Calculated properties

Fe2Si3 (P-3m1), neutral Si-on-Fe antisite, 30-atom cell, Si-rich | rev-vdW-DF2 (remark: doubtful: it includes the strain energy of another functional's geometry) | E_f 0.8 eV
Cu₅Rh₃ (R-3m), neutral rhodium antisite on the copper site (site 3 of 3), Cu-rich environment, 32 atoms per supercell | HSE06 (remark: doubtful: it includes the strain energy of another functional's geometry) | E_f 0.4 eV
Rh₃IrY₂Ge₄ (P-4m2), neutral yttrium monovacancy, 30-atom simulation cell, with respect to the elemental phases | LDA (remark: doubtful: it includes the strain energy of another functional's geometry) | E_f 4.4 eV
Pb3S2Se (Cm), neutral S-on-Pb antisite (site 6 of 6), 36-atom cell, from the pure elements | PBEsol | E_f 1.9 eV
FeMo₄Ta₅ (P4/mmm), neutral tantalum antisite on the iron site, 40-atom simulation cell, with respect to the elemental phases | SOGGA11 (remark: doubtful: it includes the strain energy of another functional's geometry) | E_f 0.7 eV
ordered In₀.₇₅Al₀.₂₅As (R-3m), neutral aluminum antisite on the arsenic site (next to 6 In), 32-atom simulation cell, with respect to the elemental phases | optB88-vdW (remark: doubtful: it includes the strain energy of another functional's geometry) | E_f 0.6 eV
AlIn₂N₃ (P3m1), neutral aluminum monovacancy (site 2 of 2), 36-atom simulation cell, with respect to the elemental phases | r2SCAN | E_f 7.9 eV
ordered Sn₀.₅Ge₂Si₀.₅N₄ (F-43m), neutral nitrogen monovacancy (next to 3 Ge and 1 Sn), 28-atom simulation cell, with respect to the elemental phases | vdW-DF-C09 (remark: doubtful: it includes the strain energy of another functional's geometry) | E_f 1.7 eV
SnCu₂S₂Se (Cm), neutral tin antisite on the selenium site, 36-atom simulation cell, with respect to the elemental phases | HSE06 (remark: doubtful: it includes the strain energy of another functional's geometry) | E_f 1.7 eV
tetragonal AgCsCl₂, neutral silver monovacancy, 32-atom simulation cell, with respect to the elemental phases | PBEsol | E_f 0.6 eV
TaNi6Zn (P4/mmm), neutral Ni vacancy (next to 8 Ni, 2 Ta and 2 Zn), 32-atom cell, from the pure elements | PBEsol | E_f 1.9 eV
CsCl-type TiBe, neutral beryllium monovacancy, Be-rich environment, 64 atoms per supercell | PET-OMat-S+D3(BJ) (machine-learned potential) | E_f 1.5 eV